Simulation summary

Q: What does DFT (r2SCAN) give for a Hf atom (bonded to 6 O at 2.01 to 2.78 Å, 1 F at 2.14 Å and 1 N at 2.73 Å; bonded to the added F; 2.8 Å into the amorphous HfO2 from the electrode's outer plane) at F on O's site (2.0 Å into the amorphous HfO2 from the electrode's outer plane) in a stack of amorphous HfO2 between TiN(001) electrodes (remark: one small model of the interface; the stack has a lower, rebuilt form)?
A: The Bader charge on Hf in the ground state is 2.72 e and the electron gain on the core-hole atom in bands within about 1 eV of the Fermi level is 0.55.

Task: estimate the r²SCAN on r²SCAN+rVV10 geometries result for a Hf atom (in C7H12HfNO; bonded to O, N and 5 C, and to 3 O of the surface) of the adsorbed product of the step O-Hf(C5H5)(NMe2)2* + H2O → O-Hf(C5H5)(NMe2)(OH)* + HNMe2 (earlier: HfCp(NMe2)3 binds at O-H and loses NMe2 as HNMe2) on hydroxylated hexagonal La2O3(0001), with 10.0 OH per nm² (coverage 0.83 per nm²) (remark: one of several forms of this termination; the surface is metastable, as it has a lower form; the product may have lower forms).
Answer: Bader charge on Hf in the ground state 2.51 e

Q: What does r²SCAN on r²SCAN+rVV10 geometries give for a Hf atom (bonded to 4 Cl, and to 2 N of the surface) of intact adsorbed HfCl4 on TiN(111) with a complete NH monolayer at the would-be N positions (coverage 1.08 × 10¹⁴ cm⁻²) (remark: an idealized termination)?
A: The Bader charge on Hf in the ground state is 2.42 e, the q_Bader(Hf) with the core hole (hole charge included) is 2.29 e and the extra electrons in the adsorbate's Bader volumes with the core hole relative to the ground state (overestimate of charge transfer) is 0.81.

Q: What does r²SCAN on r²SCAN+rVV10 geometries give for a surface Hf atom (bonded to 6 O, and to O of the adsorbate; 1.6 Å below the adsorbate-free surface's top heavy atom; one of 2 alike) beside the adsorbed product of the step O-Si(OEt)3* + H2O → O-Si(OH)(OEt)2* + EtOH (earlier: Si(OEt)4 binds at O-H and loses OEt as EtOH) on monoclinic HfO2(-111) hydroxylated to 2.3 bridged and 2.3 terminal OH groups/nm² (coverage 0.76 × 10¹⁴ cm⁻²) (remark: the product may have lower forms)?
A: The Bader charge on Hf in the ground state is 2.67 e and the q_Bader(Hf) with the core hole (hole charge included) is 2.83 e.

Task: estimate the DFT (r2SCAN) result for Hf on Si's site in NbSi2 (P6222).
Answer: net Bader charge of hafnium 1.23 e, Hf site moment, m(Hf) 0 Bohr magnetons, defect relaxation volume 11.0 Å³, shortest Hf-Si interatomic distance 2.68 Å and shortest Hf-Nb interatomic distance 2.74 Å

Task: estimate the DFT (r2SCAN) result for Hf diffusing by the vacancy mechanism in tantalum(IV) carbide (Fm-3m) (replacing tantalum, with a tantalum-site vacancy as its partner).
Answer: Bader charge on Hf in the most stable configuration 2.04 e, local magnetic moment on Hf in the most stable configuration 0 Bohr magnetons, relaxation volume in the lowest-energy state 0.0 Å³ and minimum Hf-C distance in the ground state 2.26 Å

Q: What does DFT (r2SCAN) give for a complex of an Y-on-Hf substitution and a F-on-O substitution in ordered Hf0.5Zr0.5O2 (Pc) (polar orthorhombic phase, Hf and Zr in alternate (001) planes, charge 0, on the O site with 2 Hf at 2.04 to 2.13 Å and 1 Zr at 2.17 Å, atom: Hf with 6 O at 2.03 to 2.22 Å and 1 F at 2.22 Å, 2.2 Å from the defect)?
A: The ground-state Bader charge of Hf is 2.66 e and the change in Hf Bader charge relative to the perfect crystal is 0.00 e.

Task: estimate the DFT (r2SCAN) result for Hf on Ir's site in amorphous Ir45Ta55 (mean over sites) (remark: a learned potential made the glass).
Answer: QB(Hf) 1.39 e, atomic volume of Hf from Bader analysis 12.9 Å³, magnetic moment of the hafnium atom, m(Hf) 0 Bohr magnetons and dNN of Hf 2.60 Å

Task: estimate the DFT (r2SCAN) result for a Hf atom (bonded to 6 O at 2.04 to 2.50 Å and 1 N at 2.22 Å; bonded to the added N; 3.0 Å into the amorphous HfO2 from the electrode's outer plane) at interstitial N (0.9 Å outside the electrode's outer plane) in a stack of Pt(111)/amorphous HfO2/Pt(111) stack (remark: one small model of the interface; the stack has a lower, rebuilt form).
Answer: Bader charge on Hf in the ground state 2.65 e and electron gain on the core-hole atom in bands within about 1 eV of the Fermi level 0.14

Task: estimate the r²SCAN on r²SCAN+rVV10 geometries result for a Hf atom (bonded to 4 Cl, and to 2 O of the surface) of intact adsorbed HfCl4 on hydroxyl-covered anatase TiO2(001) with a terminal OH density of 4.7 × 10¹⁴ cm⁻² (coverage 0.78 × 10¹⁴ cm⁻²) (remark: the real surface's full reconstruction is left out).
Answer: Bader charge on Hf in the ground state 2.50 e, q_Bader(Hf) with the core hole (hole charge included) 2.54 e and extra electrons in the adsorbate's Bader volumes with the core hole relative to the ground state (overestimate of charge transfer) 0.39

Q: What does r²SCAN on r²SCAN+rVV10 geometries give for a Hf atom (bonded to 3 N and C, and to 3 Co and Si of the surface) of intact adsorbed HfCp(NMe2)3 on bare CoSi2(111) slab whose topmost trilayer is Si–Co–Si (coverage 0.91 × 10¹⁴ cm⁻²) (remark: partly dissociated, with a bond stretched by over 18%)?
A: The Bader charge on Hf in the ground state is 2.09 e, the q_Bader(Hf) with the core hole (hole charge included) is 1.75 e and the extra electrons in the adsorbate's Bader volumes with the core hole relative to the ground state (overestimate of charge transfer) is 1.12.

Task: estimate the DFT (r2SCAN) result for Hf on Nb's site in Nb2N (P-31m).
Answer: net Bader charge of hafnium 1.38 e, Hf site moment, m(Hf) 0 Bohr magnetons, defect relaxation volume 2.2 Å³ and shortest Hf-N interatomic distance 2.19 Å